Computed values

| compound | space group | system | functional | result |
|---|---|---|---|---|
| tetragonal W₂BiKO₈ | I-4, tetragonal | - | DFT-r2SCAN | mean electron effective mass 0.98 electron masses |
| Ga4SiO4 | I-4 | - | SCAN+rVV10 | volume 15.4 Å³ per atom |
| tetragonal MgZn₂Rh₄Ti | P4/mmm, tetragonal | - | MS-PBEl | density of states within about 0.2 eV of the Fermi level 0.358 states/eV per atom |
| monoclinic NbAg₂LiSeS₃ | Cm, monoclinic | - | DFT-PBEsol | bulk modulus 20 GPa |
| Ni3C | R-3c | +2% biaxial strain in the (10-10) plane, other dimensions held | DFT-PBEsol | density of states within about 0.2 eV of the Fermi level 0.670 states/eV per atom; energy relative to the unstrained cell 10.90 meV/atom; mean in-plane stress, positive in tension 8.741 GPa |
| rhombohedral AuSr₂As | R3m, rhombohedral | - | AK13 | hole mass (harmonic mean over directions) 1.851 m_e |
| InAl3AsSb3 | Amm2 | - | PBEsol+SOC | theoretical smallest direct gap 0.156 eV |
| monoclinic Ag₂Pt₅Pd | P2/m, monoclinic | - | EAM (force field) | bulk modulus 205 GPa |
| orthorhombic GaAlIn₂Ba₄O₁₀ | Imm2, orthorhombic | - | DFT-PBEsol | density 6.247 g/cm³; mean distance to the nearest neighbour 2.084 Å; lattice constant a 5.878 Å; lattice constant b 15.32 Å; lattice constant c 6.112 Å; mean distance from Ga to its 4 nearest neighbours 1.849 Å |
| cubic FeRuNbSc | F-43m, cubic | - | DFT-r2SCAN | density 8.068 g/cm³; mean distance to the nearest neighbour 2.701 Å; lattice constant a 6.237 Å; mean distance from the Nb site to its 8 nearest neighbours 2.701 Å |
| LiSr2CuSb2 | P-6m2 | on the lattice of LiSr2CuAs2 | DFT-r2SCAN | mean distance to the nearest neighbour 2.764 Å; mean distance from the Sb site to its 3 nearest neighbours 2.511 Å |
| tetragonal Ni₂FeMgC | P4/mmm, tetragonal | -1.5% [100] uniaxial strain, lateral dimensions fixed | PBEsol+SOC | net magnetic moment 0.02 μB per atom |
| SrPbF6 | R-3 | - | SG4 | theoretical smallest direct gap 3.814 eV |
| orthorhombic TaZrO₄F | P222₁, orthorhombic | - | DFT-r2SCAN | formation energy -3.43 eV per atom |
| tetragonal Pt₂IrNb₃ | P4/mmm, tetragonal | - | OFR2 | formation energy -0.65 eV per atom |
| Cs2Ac2SeS3 | Pm | - | DFT-r2SCAN | theoretical smallest direct gap 2.921 eV |